DFT-PBEsol gives FeCoAl2 (P4/mmm) (P4/mmm order with 67% unlike pairs) an a-axis lattice constant of 2.840 Å, a lattice parameter c of 5.635 Å, a volumetric mass density of 6.166 g/cm3 and an average nearest-neighbor distance of 2.453 Å.
DFT-r2SCAN predicts that AuPd2In2 (I4mm, #107) (using the AuCu2In2 cell parameters) has an average nearest-neighbor distance of 2.748 Å and a ⟨d⟩ from the Pd site to its 9 NNs of 2.777 Å.
r2SCAN+rVV10 gives SnC6Si (Amm2, #38) (ε_[010] = +1%, uniaxial) an E(ε) − E(0) of 0.070 meV/atom and a uniaxial stress (tension positive) of 0.210 GPa.
DFT (LDA) gives Li3AgH4Se4 (P2, #3) (remark: doubtful: it includes the strain energy of another functional's geometry) a ΔHf of -0.49 eV per atom.
DFT-r2SCAN predicts that YAlTa2O8 (I-4, #82) has a ΔHf of -3.30 eV per atom.
DFT-HSE06 gives Ba2SnSb2 (Immm, #71) an electronic density of states near the Fermi level (within about 0.2 eV) of 0.309 states/eV per atom.
DFT-PBEsol predicts that InGa3SbAs3 (P1) (on the lattice of InAl3SbAs3) has a VRH shear modulus G of 33.47 GPa, a modulus of elasticity (Hill average) of 84.28 GPa, a Poisson's ratio from the Hill-averaged bulk and shear moduli of 0.259, an isotropic aggregate VP of 4.349 km s⁻¹, a transverse elastic wave velocity in the polycrystal of 2.480 km s⁻¹ and a ΘD (elastic) of 278.5 K.
rev-vdW-DF2 predicts that BNH5Br (Cmc21, #36) has a calculated minimum vertical band gap of 5.224 eV.
DFT-PBEsol gives HoIr3Cu2 (P6/mmm) (on the lattice of HoCo3Cu2) a magnetic moment of 0.62 μB per atom.
PET-OMAD-S (machine-learned potential) predicts that Au4Ga3Bi3 (P3m1, #156) (using the Au4Ga3Sb3 cell parameters) has a bulk modulus K of 105 GPa.
DFT-r2SCAN gives NiZn7 (Fm-3m, #225) ((111)-plane biaxial strain: -3.6%) an electronic density of states near the Fermi level (within about 0.2 eV) of 0.273 states/eV per atom, an E(ε) − E(0) of 26.91 meV/atom and a half-trace of the in-plane stress tensor (compression negative) of -8.508 GPa.
GAM predicts that Zr2PtNi (Amm2) (remark: doubtful: it relaxed to a cell whose proportions differ from the given one's by over 8%) has a mean atomic volume of 18.3 Å³ per atom.
DFT (LDA) predicts that ZrTeFI (P1, #1) (remark: doubtful: it includes the strain energy of another functional's geometry) has a ΔHf of -1.98 eV per atom.
r2SCAN+SOC predicts that LaPo (Fm-3m, #225) has a mean atomic volume of 36.7 Å³ per atom.
r2SCAN+D3(BJ) gives C10H4F3NO2S (P21/c, #14) (at 4 GPa) a maximum first-shell F–neighbour separation r_max of 1.352 Å and a volume change of -15.71 %.
DFT-r2SCAN gives Fe2PtNi4 (Imm2) an electronic density of states near the Fermi level (within about 0.2 eV) of 0.821 states/eV per atom, a spin polarisation in the vicinity of the Fermi level of -63.23 % and a largest local magnetic moment (spin contribution) of 3.135 μ_B.
PET-MAD-S 1.6 (machine-learned potential) predicts that InSc2Al4N7 (R3m) (+2% biaxial strain in the (0001) plane) has a mean atomic volume of 12.6 Å³ per atom.
DFT-r2SCAN predicts that Hf4CN (Cmmm, #65) has an a-axis lattice constant of 7.562 Å, a cell length b of 7.578 Å, a lattice parameter c of 3.292 Å, a volumetric mass density of 13.03 g/cm3 and an average nearest-neighbor distance of 2.244 Å.
DFT-HSE06 predicts that alpha-Ti3AlC2 ((11-20)-plane biaxial strain: -1%) has an electronic density of states near the Fermi level (within about 0.4 eV) of 0.221 states/eV per atom, an E(ε) − E(0) of 3.245 meV/atom and a half-trace of the in-plane stress tensor (compression negative) of -4.257 GPa.
rev-vdW-DF2 gives PdSBr (C2/m, #12) (remark: doubtful) a reciprocal of the direction-averaged inverse hole effective mass of 1.274 mₑ.
HSEsol predicts that SiSe2 (I4/mcm, #140) has a calculated minimum vertical band gap of 2.830 eV and a reciprocal of the direction-averaged inverse hole effective mass of 1.715 mₑ.
DFT-r2SCAN gives Mg3HfTi2Ag6 (Cmmm, #65) (ε_[100] = -1%, uniaxial) a calculated VBM–CBM gap of 0.00 eV.
vdW-DF3-opt1 gives Ba3La6CoCu2 (P-31c, #163) an electronic density of states near the Fermi level (within about 0.4 eV) of 1.581 states/eV per atom.
PBEsol+D3 predicts that ZnAsP (I212121, #24) (using the CdAsP cell parameters) has a calculated VBM–CBM gap of 0.00 eV.